DFT results

CoInCl$_{6}$ [C2, monoclinic] | r2SCAN+U+rVV10 | exfoliation energy: 12.4 meV/Å² | exfoliation energy: 50 meV/atom | layer ionisation energy: 8.16 eV | layer electron affinity: 5.50 eV
NiTeSe [Cm] | r2SCAN+rVV10 | exfoliation energy: 32.9 meV/Å² | exfoliation energy: 128 meV/atom | layer states at Fermi level: 0.57 per eV per atom | layer step in vacuum level: 0.87 eV | layer thickness between outermost nuclei: 2.63 Å
Ag2Te [P4212] | r2SCAN+rVV10 | exfoliation energy: 26.3 meV/Å² | exfoliation energy: 140 meV/atom | layer ionisation energy: 5.54 eV | layer electron affinity: 4.53 eV
C26H22Ag2F14O4S2 [P-1] | r2SCAN+rVV10 | exfoliation energy: 10.1 meV/Å² | exfoliation energy: 8 meV/atom | layer ionisation energy: 5.25 eV | layer electron affinity: 1.88 eV
Yb$_{2}$Cu$_{3}$(TeO$_{3}$)$_{4}$Cl$_{4}$ [P$\bar{1}$, triclinic] | r2SCAN+rVV10 | exfoliation energy: 28.4 meV/Å² | exfoliation energy: 49 meV/atom | layer ionisation energy: 6.78 eV | layer electron affinity: 6.46 eV
As$_{2}$TeSe$_{6}$ [C2/m, monoclinic] | r2SCAN+rVV10 | exfoliation energy: 23.1 meV/Å² | exfoliation energy: 92 meV/atom | layer states at Fermi level: 0.43 per eV per atom | layer work function: 5.58 eV | layer thickness between outermost nuclei: 3.36 Å
C$_{14}$H$_{6}$CoKN$_{2}$O$_{8}$ [I4$_{1}$/a, tetragonal] | r2SCAN+rVV10 | exfoliation energy: 30.8 meV/Å² | exfoliation energy: 45 meV/atom | layer ionisation energy: 4.74 eV | layer electron affinity: 2.07 eV
Ni$_{5}$SiS$_{2}$ [I4/mmm, tetragonal] | r2SCAN+rVV10 | exfoliation energy: 30.2 meV/Å² | exfoliation energy: 46 meV/atom | layer states at Fermi level: 0.40 per eV per atom | layer work function: 5.31 eV | layer thickness between outermost nuclei: 6.06 Å
CrI3 [R-3] | r2SCAN+U+rVV10 | exfoliation energy: 13.9 meV/Å² | exfoliation energy: 72 meV/atom | layer ionisation energy: 6.12 eV | layer electron affinity: 4.74 eV
Mg2In2Se4S [P-3m1] | r2SCAN+rVV10 | exfoliation energy: 16.0 meV/Å² | exfoliation energy: 24 meV/atom | layer ionisation energy: 5.57 eV | layer electron affinity: 4.00 eV | layer thickness between outermost nuclei: 13.16 Å
SrFeB [P4/nmm] | r2SCAN+rVV10 | exfoliation energy: 71.5 meV/Å² | exfoliation energy: 163 meV/atom | layer states at Fermi level: 0.68 per eV per atom | layer work function: 3.12 eV | layer net moment: 1.58 μB per formula unit
C$_{2}$H$_{6}$NaO$_{3}$PSe [P2$_{1}$/c, monoclinic] | r2SCAN+rVV10 | exfoliation energy: 14.1 meV/Å² | exfoliation energy: 15 meV/atom | layer ionisation energy: 5.20 eV | layer electron affinity: 0.86 eV | layer thickness between outermost nuclei: 10.71 Å